Calculated properties

MgY2Se3 (space group I4/mmm), (100) surface, 7.9 Å thin film / DFT (PBEsol) / density of states within about 0.2 eV of the Fermi energy: 0.501 states/eV per atom
AgCd2InSe4 (space group I-42m), Au replacing Ag (AuAg), 1-in-4 replacement / r2SCAN+rVV10+SOC / substitution energy E_sub: 0.73 eV
Ti2Ru4PtAl3 (space group R3m), (11-20) surface, 8.5 Å thin film / hybrid DFT (HSE06) / computed band gap: 0.00 eV
InGaN2 (space group Pm), Pb replacing In (PbIn) (site 2 of 3), 1-in-6 replacement / DFT (PBEsol) / substitution energy E_sub: 2.05 eV
SbTeBr (space group P3m1), 2D sheet, N = 2 layers / rVV10 / effective mass of electrons: 0.24 m0
Ru4Rh3Ni (space group P-6m2) / hybrid DFT (HSE06) / computed band gap: 0.00 eV
IrIn2BiO8 (space group Cmmm), (010) surface, 6.9 Å thin film / r2SCAN+rVV10 (remark: not the ground state) / electron affinity χ: 6.19 eV
Au6MgCu7 (space group Amm2) / optB88-vdW (remark: doubtful: it includes the strain energy of another functional's geometry) / ΔEf: -0.09 eV atom⁻¹
CaLaAgSi3 (space group Fmmm), As replacing Si (AsSi) (site 1 of 2), 1-in-12 replacement / BEEF-vdW / density of states within about 0.4 eV of the Fermi energy: 0.411 states/eV per atom
Mg3Y3Ir2Au (space group P-62m), (10-10) surface, 6.4 Å film / r2SCAN+SOC / density of states within about 0.2 eV of the Fermi energy: 0.539 states/eV per atom
TiSi2-type RuAl2, Se replacing Ru (SeRu), 1-in-8 replacement / PET-OMat-S (machine-learned potential) / substitution energy E_sub: 4.01 eV
HfTiPt2Se8 (space group C2) / rVV10 / computed Eg (direct): 0.634 eV
LuCoH3 (space group Cmcm), (100) surface, 5.3 Å thin film / DFT (PBEsol) / density of states within about 0.2 eV of the Fermi energy: 0.382 states/eV per atom / largest atomic spin magnetic moment: 0.887 μ_B
CdZn3Se4 (space group I-42m) / DFT (r2SCAN) / G_VRH: 25.66 GPa / Hill Young's modulus EH: 67.64 GPa / elastic tensor component C11: 83.31 GPa / elastic tensor component C12: 51.48 GPa / elastic tensor component C13: 51.46 GPa / elastic tensor component C33: 82.07 GPa
Ti2NbCo4Ag (space group P2/m) / DFT (r2SCAN) (remark: doubtful) / ΔEf: -0.14 eV atom⁻¹
Ge3Si (space group Pmmn), Sn replacing Si (SnSi), Sn doping level: 25% / GFN1-xTB (tight binding) / computed occupied-unoccupied gap: 0.130 eV
Zr2Ta3Ge4 (space group P2_1/c), (010) surface, 6.9 Å thin film / hybrid DFT (HSE06) / density of states within about 0.2 eV of the Fermi energy: 0.467 states/eV per atom
Li2H6PtO6 (space group P-3), Na replacing Li (NaLi), 1-in-6 replacement / DD-r2SCANH / computed maximum gap around the Fermi energy: 5.640 eV / computed occupied-unoccupied gap: 5.640 eV
ScGe (scandium monogermanide) (space group Pnma), (001) surface, 8.1 Å thin film / MVS / density of states within about 0.2 eV of the Fermi energy: 0.756 states/eV per atom
In5NAs3Sb (space group R3m), (11-20) surface, 4.2 Å thin film / hybrid DFT (HSE06) / computed Eg (direct): 2.113 eV
MnPd5 (space group Amm2), neutral Mn-on-Pd antisite (site 3 of 3), 36-atom cell, Pd-rich / DFT (PBEsol) / energy of formation: 0.15 eV
MgIn2Se4 (magnesium indium selenide) (space group I-42m), (101) surface, 10.3 Å thin film / HSE12 / electron affinity χ: 4.37 eV
Sn2O3 (tin sesquioxide) (space group R-3) / r2SCAN+rVV10 / reciprocal of the direction-averaged inverse hole effective mass: 0.653 m0
Hf2VC3 (space group I4/mmm) / SevenNet-0 (machine-learned potential) / G_VRH: 120.2 GPa / Hill Young's modulus EH: 313.4 GPa / elastic tensor component C11: 403.7 GPa / elastic tensor component C12: 215.5 GPa / elastic tensor component C13: 154.7 GPa / elastic tensor component C33: 537.6 GPa
Sc2SSe2 (space group Immm) / DFT (PBEsol) / ΔEf: -1.79 eV atom⁻¹
SrFeRuO6 (space group P312) / r2SCAN0 / largest atomic spin magnetic moment: 3.052 μ_B
La5PSe4 (space group I4/mmm), neutral Se self-interstitial (Se(i)), 30-atom simulation cell, with respect to the elemental phases / PET-OMAD-S (machine-learned potential) / energy of formation: -0.15 eV
Al6P2As3Sb (space group P3m1), Ge replacing As (GeAs) (site 3 of 3), 1-in-9 replacement / r2SCAN+D3(BJ)-ATM / substitution energy E_sub: 1.87 eV
Rb2MgMnF6 (space group Fm-3m), Au replacing Mg (AuMg), 1-in-4 replacement / DFT (PBEsol) / total spin moment ms of the cell: 19 μ_B / largest atomic spin magnetic moment: 4.381 μ_B
CaMg8Al4 (space group C2/m), neutral missing Mg atom (VMg) (12-fold site), supercell of 26 atoms / DFT (r2SCAN) / mean radial shift ⟨Δr⟩ of the defect's first neighbours (negative if inward): -0.040 Å / largest atomic shift in the host crystal: 0.201 Å
Mg2Si (magnesium silicide) (space group P-62m), Al replacing Si (AlSi) (site 2 of 2), 1-in-18 replacement / DFT (LDA) (remark: doubtful: it includes the strain energy of another functional's geometry) / substitution energy E_sub: 0.66 eV
V2CuGa (space group P2_1/m), (010) surface, 6.2 Å thin film / HISS / computed band gap: 0.00 eV